At the PET-OMat-S (machine-learned potential) level, W3Mo2 (C2/m) (-0.8% biaxial strain in the (001) plane) shows an energy relative to the unstrained structure of 3.320 meV/atom and an avg. in-plane stress (+ = tension) of -4.185 GPa.

According to PET-OMat-S (machine-learned potential), Mn2SeTe (P-6m2) (-0.8% biaxial strain in the (0001) plane) has an energy relative to the unstrained structure of 0.622 meV/atom and an avg. in-plane stress (+ = tension) of -0.558 GPa.